Calculated properties

Q: What does DFT (PBE) give for CrKCsF6 [F-43m]?
A: The cell volume per atom is 19.7 Å^3/atom.